| compound | space group | system | theory | remark | result |
|---|---|---|---|---|---|
| a-SnO2 | - | one N2 molecule, deepest energy well in a single cell, centered 2.63 Å from the closest atom of the undisturbed matrix, with a closest contact of 2.61 Å between N and O | r2SCAN+rVV10 | not checked against measurements; a learned potential made the glass; for the intact gas, which may also react with the glass | E_sol (vs. free gas, < 0 if bound) -0.06 eV; zero-point energy (ZPE) contribution to the energy of solution 0.05 eV |
| aqueous half-reaction [Ce(C2O4)(H2O)6]²⁺ + H2O + e⁻ ⇌ [Ce(C2O4)(H2O)7]⁺ | - | ligand, in any protonation state: oxalate | LC-ωPBE-D3(BJ)/SMD//B3LYP-D4 with no outer waters and a literature proton hydration energy | the same calculation in ωB97M-V/SMD missed its lab check; the method's mean absolute error on like measurements is 0.44 V | E⁰ vs. standard hydrogen electrode 2.39 V |
| amorphous InGaZnO4 | - | O atom (of those within 4 Å) whose 1s level changes most at an O vacancy (charge +2) | HSE06 ΔSCF on r2SCAN geometries | not checked against measurements; a learned potential made the glass; without the cell's charged background, about 0.2 eV higher per unit of positive charge; some sites include a lasting rearrangement of the glass | O 1s BE shift vs. the defect-free film's O mean (average of the 3 sites with 3 In as bonded neighbors) 0.13 eV; O 1s core-level binding energy shift relative to the O average in the defect-free film, averaged over the 7 sites bonded to 1 In and 2 Ga 0.52 eV; average O 1s binding energy shift of the 8 O atoms coordinated by 1 In, 1 Ga and 1 Zn, with respect to the O average in the defect-free film 0.27 eV; average O 1s binding energy shift of the 11 O atoms coordinated by 1 In, 1 Ga and 2 Zn, with respect to the O average in the defect-free film 0.63 eV |
| bulk crystalline CuCl | F-43m | etch reaction CuCl(s) + H2O(g) → Cu(OH)(g) + HCl(g) | r2SCAN+rVV10 | - | overall reaction energy per atom removed 3.92 eV |
| wurtzite aluminum nitride | P63mc | (S_N–Zn_Al) defect complex, charge +1, spin 1/2, about Cs symmetry, nucleus: S with 3 Al at 2.19 to 2.27 Å and 1 Zn at 2.23 Å, part of the defect, 3.22 Å from the atom with the most spin | HSE06 | the isotropic part lacks core polarization | isotropic ³³S hyperfine constant 3.05 MHz; anisotropic ³³S hyperfine parameter b (A∥ = a + 2b) 5.55 MHz |
| dissociation of MoF3* into MoF2* and F* on Si-terminated hexagonal MoSi2(10-11) | - | - | optB88-vdW//rev-vdW-DF2 | the same calculation in rev-vdW-DF2 missed its lab check; the surface itself rearranges; a bond is so stretched that an adsorbate may be little more than its pieces; the saddle has no imaginary mode on a rigid slab; the path may not begin at the reactant's pose | E_a from the adsorbed reactant 0.24 eV |
| (111)B-oriented GaAs with a clean 2×2 surface | - | reaction InCl(g) → InCl* (adsorption of a growth species), periodic surface cell, 1.66 nm² | HSE06-D3(BJ)//r2SCAN+rVV10 | not checked against measurements; a bond of the slab itself opens | energy change on adsorption ΔE -1.18 eV |
| non-crystalline Al2O3 on the (-201) plane of beta-phase Ga2O3 | - | O atom (bonded to 1 H at 0.97 Å and 3 Al at 1.97 to 2.02 Å; bonded to the added H; 0.9 Å into the amorphous Al2O3 from the interface) at interstitial H (charge +1; 0.5 Å into the amorphous Al2O3 from the interface) in a stack | PBEsol ΔSCF on HSE06 geometries | atoms' shifts narrowly missed their lab check; one small model of the interface; the glass has partly ordered; includes this model's interface dipole | O 1s core-level binding-energy shift vs. the mean line in undefected β-Ga2O3 2.44 eV; initial-state part of the O 1s shift (relative to the mean line inside the β-Ga2O3 without the defect) 1.20 eV; final-state (screening) part of the O 1s shift (relative to the mean line inside the β-Ga2O3 without the defect) 1.24 eV |
| bare Ru(0001) surface | - | C atom (in C14H18Ru; bonded to 2 C and Ru, and to Ru of the surface) of reacted Ru(EtCp)2 (rearranged), adsorbed at an areal density of 0.99/nm² | PBEsol ΔSCF on r2SCAN+rVV10 geometries | not checked against measurements; other products may be lower | core-level C 1s binding-energy shift (relative to C bonded to H, 2 C and Ru in gaseous Ru(EtCp)2, the higher in binding energy of 2 such, after adding the adsorbate-free surface's work function) -0.80 eV |
| dissociation of SiHCl3* into SiHCl2* and Cl* on the Si-terminated TaSi2(10-12) surface precovered with 11.8 Si atoms/nm² | - | cell cross-section 1.53 nm^2 | r2SCAN+rVV10//rev-vdW-DF2 | not checked against measurements | reaction energy at infinite separation of the adsorbed species -1.17 eV |
| Ge(110)-Cl surface | - | reaction GeCl2(g) + Cl* → GeCl3* (insertion in a surface bond) at a surface Ge atom, periodic surface cell, 1.36 nm² | r2SCAN+rVV10 | includes the strain of a crowded layer | d(Ge–Ge) at the TS (bond formed) 2.60 Å; d(Ge–Cl) at the TS (bond formed) 2.37 Å; R(Ge-Cl) in the transition-state geometry, bond broken 2.69 Å; lower bound on the magnitude of the imaginary frequency at the transition state 88 cm⁻¹ |
| gaseous Ir(OH)2 | - | name: dihydroxoiridium | G0W0@ωB97X-D3(BJ)//ωB97X-D3(BJ) | not checked against measurements; a ground state's spin is unsure; spin-contaminated | IE of occupied level 7, numbered from the top with degenerate levels merged 12.9 eV; IE of occupied level 8, numbered from the top with degenerate levels merged 13.9 eV; IE of occupied level 9, numbered from the top with degenerate levels merged 14.2 eV; IE of occupied level 10, numbered from the top with degenerate levels merged 14.9 eV; IE of occupied level 11, numbered from the top with degenerate levels merged 17.0 eV; IE of occupied level 12, numbered from the top with degenerate levels merged 19.0 eV |
| zinc-blende indium phosphide | F-43m | N_i defect | r2SCAN+rVV10 | - | Q_Bader(N), q = +2 -1.66 e |
| m-hafnium oxide | - | (In_Hf–Nb_Hf) defect complex, charge -1, spin 1/2, about C1 symmetry, nucleus: Nb with 7 O at 1.94 to 2.27 Å, part of the defect and with the most spin | DD-PBE0 on HSE06 geometries | transition-metal guests' couplings missed their lab check; the orbital term is left out, and may be large | anisotropic hyperfine constant b of ⁹³Nb (A∥ = a + 2b) 111 MHz |
| HfO2 + 6.25 at.% Al + 6.25 at.% V (cation basis), orthorhombic Pbca, antipolar | - | fully relaxed, single Hf28Al2V2O64 SQS | LDA | not checked against measurements | minimum pseudocubic lattice parameter 4.900 Å; intermediate-length cell edge in the pseudocubic setting 4.971 Å; long-axis lattice parameter of the pseudocubic cell 5.131 Å |
| aqueous H2O2 + NH3 oxidation of the Si–H bond of Si(OH)–H on the edge of a Si₁₀ cage (H-capped cluster model of Si(100)) | - | 3 extra explicit H2O, preassociated etchant at 1 mol/L, multistep oxidation | PBE0-D3(BJ)/SMD//B3LYP-D4 | this method missed its lab check | ΔG(separated reactants → reactant complex) at 25 °C 8.5 kJ mol⁻¹; free energy of TS1 (Si–O formation with H transfer) relative to the isolated reactants at 25 °C 46.2 kJ mol⁻¹; G(adduct intermediate) − G(separated reactants) at 25 °C 35.4 kJ mol⁻¹; Gibbs free energy of TS2 (H–O formation, Si–H and O–O cleavage, H transfer) relative to the separated reactants at 25 °C 66.1 kJ mol⁻¹; ΔG of the product complex vs. separated reactants (25 °C) -420.1 kJ mol⁻¹ |
| HZO | P-1 | Se_O defect, ordered alloy, Wyckoff 2i, site environment 1 Hf + 2 Zr + 1 O, d_avg = 2.20 Å | HSE06 | an unsure finite-size correction; the host's gap may be too narrow | (6+/4+) transition level above the valence band 0.92 eV; (6+/4+) transition level below the conduction band 4.53 eV |
| Sc(Me-amd)Cp2 adsorbed on Al/Sc-terminated Al3Sc(111) precovered with 2.5 CH3CH(CH2)CH3 per nm² | - | 2.03 nm² cell, Me-amd: N,N'-dimethylacetamidinate | rev-vdW-DF2 | this method missed its lab check on clean surfaces | adsorption energy, with more negative values meaning stronger binding -1.37 eV; ΔE_ads relative to the clean surface (positive = weaker adsorption) -0.11 eV |
| the reaction Ru(Me-amd)2(CO)2* → Ru(CH3NC(CH3)NCH2)(Me-amd)(CO)2* + H* on Al-terminated RuAl(100) precovered with 13.6 H per nm² | - | 1.61 nm² cell, Me-amd: N,N'-dimethylacetamidinate | harmonic transition-state theory on optB88-vdW//rev-vdW-DF2 | the same calculation in rev-vdW-DF2 missed its lab check on clean surfaces' barriers; may be too fast, as any rise to the separated fragments isn't counted | log10 k_fwd (s⁻¹) at 200 °C 1.9; log10 k_fwd (s⁻¹) at 300 °C 3.5; log10 k_fwd (s⁻¹) at 400 °C 4.7; decadic logarithm of the reactive sticking coefficient at 300 °C in the absence of blocking by the layer 0.0 |
| amorphous In-Zn mixed oxide with a molar In-to-Zn ratio of 5:1 | - | In atom (neighbours O at 2.09, 2.13, 2.18, 2.18 and 2.18 Å; H at 1.87 Å; nearest metal In at 3.13 Å; 1.87 Å from the defect) at an O vacancy with one H 3.7 Å away (charge -1; as H on metal; the missing O was bonded to 3 In; the metals nearest to the vacant site are In at 1.9 Å, In at 2.0 Å, In at 2.4 Å, In at 2.7 Å and Zn at 4.0 Å) | r²SCAN | such values missed their lab check, which had only other elements; a learned potential made the glass; the structure isn't a minimum in HSE06; it may ionize in a larger cell; metals trap two of the electrons, and in HSE06 such forms are almost never as stable as charge +1 | ¹¹⁵In NQCC (C_Q) 152 MHz; quadrupole asymmetry parameter η 0.78 |
| P substituting for Al at the coincidence interface of RuAl(110) with Ta-terminated WC-type TaN(0001) | - | one solute atom per 1.51 nm², matched at 6:10 surface cells, rotated by 24.7°, TaN strained by 1.6% and -0.5% | r²SCAN | this method missed its lab check; an idealized interface, with no sites tried inside the TaN; the host has moments that may be an artifact; may not be fully relaxed; the conductor would break within itself first | free-surface minus interface segregation energy per solute atom (Rice-Wang, negative = embrittling), with the solute on the RuAl fracture surface -0.06 eV; change in work of separation per unit area, solute on the RuAl fracture surface -0.01 J m-2 |
| corundum (alumina) | - | Ce_Al defect, charge state +1 | HSE06 (partly with r2SCAN force constants) + T-matrix | not checked against measurements; the defect's scattering is probably a little low; a charged defect's resonance can depend on the cell's size | minimum resonant phonon-scattering frequency, sharp or broad, from the phase shifts δ(ω) 2.9 THz |
| amorphous In-Zn mixed oxide with a molar In-to-Zn ratio of 1:3 | - | O atom (bonded to 1 In and 3 Zn; 3.26 Å from the defect) at an O vacancy holding one H (charge +1; as H on metal; the missing O was bonded to 4 Zn; nearest metals Zn at 1.9 Å, Zn at 2.0 Å, Zn at 2.0 Å, Zn at 3.0 Å and Zn at 3.5 Å) | LAK on r2SCAN geometries | such values missed their lab check; a learned potential made the glass | ¹⁷O quadrupole coupling constant (C_Q) 2.85 MHz |
| amorphous In-Ga mixed oxide with a molar In-to-Ga ratio of 3:1 | - | O atom (bonded to 3 In and 1 Ga; 2.55 Å from the defect) at interstitial H (charge -1; as H on metal; nearest metals In at 1.8 Å, In at 2.1 Å, In at 2.3 Å, In at 2.8 Å and In at 3.5 Å) | HSE06 on r2SCAN geometries | such values missed their lab check; a learned potential made the glass; usually not the lowest form at this charge | ¹⁷O quadrupole coupling constant (C_Q) 2.63 MHz |